| Compound | Space group | Case | Functional | Result | expt. |
|---|---|---|---|---|---|
| cubic RbRaF6 | Pm-3 | +1% uniaxial strain parallel to [001] | GGA-PBEsol | wavenumber of the lowest-lying optical phonon at the Brillouin zone centre (negative if imaginary) 66.20 cm-1 | - |
| cubic NiAlGe | F-43m | +0.8% uniaxial strain parallel to [110] | GGA-PBEsol | wavenumber of the lowest-lying optical phonon at the Brillouin zone centre (negative if imaginary) 209.1 cm-1 | - |
| CaZn2Si | R-3m | - | PET-MAD-S 1.6 (machine-learned potential) | wavenumber of the lowest-lying optical phonon at the Brillouin zone centre (negative if imaginary) 33.79 cm-1 | - |
| monoclinic ordered Sn0.75Ge0.25S | Pm | - | DFT-LDA | wavenumber of the lowest-lying optical phonon at the Brillouin zone centre (negative if imaginary) 46.11 cm-1 | - |
| tetragonal ordered In0.5Al0.5Sb | P-4m2 | (001) in-plane biaxial strain of -0.8% | PET-MAD-S 1.6+D3(BJ) (machine-learned potential) | wavenumber of the lowest-lying optical phonon at the Brillouin zone centre (negative if imaginary) 37.08 cm-1 | - |
| monoclinic Pd4AuIn | C2/m | external pressure of 9 GPa | r²SCAN | wavenumber of the lowest-lying optical phonon at the Brillouin zone centre (negative if imaginary) 105.3 cm-1 | - |
| rhombohedral ordered In0.2Ga0.2Al0.6N | R3m | (0001) in-plane biaxial strain of +1.5% | r²SCAN | wavenumber of the lowest-lying optical phonon at the Brillouin zone centre (negative if imaginary) 79.21 cm-1; lattice thermal conductivity (κ_xx + κ_yy + κ_zz)/3 at 300 K 72.13 W m⁻¹ K⁻¹; lattice thermal conductivity perpendicular to the c axis at 300 K 94.29 W m⁻¹ K⁻¹; lattice thermal conductivity (κ_xx + κ_yy + κ_zz)/3 at 300 K with one isotope per element 73.91 W m⁻¹ K⁻¹ | - |
| wolframite-type gallium tantalate | P2/c | -0.5% uniaxial strain parallel to [100] | r²SCAN | wavenumber of the lowest-lying optical phonon at the Brillouin zone centre (negative if imaginary) 116.1 cm-1; ⟨ε_∞⟩ 4.622; static refractive index n(0) averaged over directions 2.150 | - |
| Ca4AsBiO | I4mm | - | PET-OMat-S+D3(BJ) (machine-learned potential) | wavenumber of the lowest-lying optical phonon at the Brillouin zone centre (negative if imaginary) 75.55 cm-1; lattice thermal conductivity (κ_xx + κ_yy + κ_zz)/3 at 300 K 2.874 W m⁻¹ K⁻¹; lattice thermal conductivity perpendicular to the c axis at 300 K 3.270 W m⁻¹ K⁻¹; c-axis lattice thermal conductivity at 300 K 2.082 W m⁻¹ K⁻¹; lattice thermal conductivity (κ_xx + κ_yy + κ_zz)/3 at 300 K with one isotope per element 2.894 W m⁻¹ K⁻¹ | - |
| zinc-blende InSb | F-43m | -2% uniaxial strain along [110] | PET-OMAD-S+D3(BJ) (machine-learned potential) | wavenumber of the lowest-lying optical phonon at the Brillouin zone centre (negative if imaginary) 184.4 cm-1; lattice thermal conductivity (κ_xx + κ_yy + κ_zz)/3 at 300 K 11.69 W m⁻¹ K⁻¹; lattice thermal conductivity (κ_xx + κ_yy + κ_zz)/3 at 300 K with one isotope per element 11.76 W m⁻¹ K⁻¹ | InSb (F-43m): thermal conductivity = 18 W/(m K) (1e+17 carriers per cm³, 273 K, n-type) |
| cubic NiSn | P213 | - | BEEF-vdW | wavenumber of the lowest-lying optical phonon at the Brillouin zone centre (negative if imaginary) 61.97 cm-1 | - |
| orthorhombic Ti2HfN3 | Immm | - | GGA-PBEsol | wavenumber of the lowest-lying optical phonon at the Brillouin zone centre (negative if imaginary) 171.1 cm-1; EPC constant λ 0.684; electron mean free path (EMFP) at 300 K 4.030 nm | - |